Simulation summary

At the r2SCAN level, ordered Si₂.₅Ge₀.₅N₄ (space group Pm) (-1.5% biaxial strain in the (001) plane) shows a hole effective mass (harmonic mean over directions) of 1.156 mₑ and a mean biaxial stress (tension positive) of -7.400 GPa.

At the GLLB-SC level, Li4TiO4 (space group Cmcm) (+1% uniaxial strain along [001], other dimensions held) (remark: doubtful) shows a hole effective mass (harmonic mean over directions) of 2.548 mₑ.

According to PBE, K2Na3Ag3Se4 (space group Cm) (+2% biaxial strain in the (001) plane, other dimensions held) (remark: doubtful) has a hole effective mass (harmonic mean over directions) of 0.826 mₑ.

According to PBEsol, Sc2GaIn3N6 (space group Cm) (-3% biaxial strain in the (100) plane) (remark: doubtful) has a hole effective mass (harmonic mean over directions) of 0.477 mₑ.

At the PBEsol level, Mg₄GeSiO₈ (space group P3m1) (-0.8% uniaxial strain along [0001]) shows a hole effective mass (harmonic mean over directions) of 3.443 mₑ, a strain energy of 0.705 meV per atom and a uniaxial normal stress (compression negative) of -2.403 GPa.

At the PBEsol level, K₂Y₂S₃O (space group Pm) shows a hole effective mass (harmonic mean over directions) of 0.629 mₑ.

At the RPBE level, MgCd₂ZnO₄ (space group Pm) shows a hole effective mass (harmonic mean over directions) of 0.500 mₑ, a Hill-averaged shear modulus GH of 27.68 GPa, a Young's modulus E in the Hill approximation of 76.37 GPa, a νH of 0.379 and a longitudinal wave velocity of the polycrystalline aggregate of 5.177 km/s.

At the r2SCAN level, HfSn2SiO8 (space group Pmmm) shows a hole effective mass (harmonic mean over directions) of 2.049 mₑ.

At the PBE level, monoclinic HfO₂ (+2.4% uniaxial strain along [010], other dimensions held) shows a hole effective mass (harmonic mean over directions) of 2.685 mₑ and a uniaxial normal stress (compression negative) of 8.520 GPa.

At the PBEsol level, Ge₂SnZrO₆ (space group Fm-3m) (remark: doubtful) shows a hole effective mass (harmonic mean over directions) of 1.536 mₑ.

At the PBE level, Sc₃GaO₆ (space group R3) (remark: doubtful) shows a hole effective mass (harmonic mean over directions) of 1.287 mₑ.

According to PBE, rock-salt SrS (space group Fm-3m) (at 3 GPa) has a hole effective mass (harmonic mean over directions) of 0.526 mₑ.